Computed values

BaSrSnO4 (Cmcm)
functional: MACE-MPA-0 (machine-learned potential)
volume: 16 Å³/atom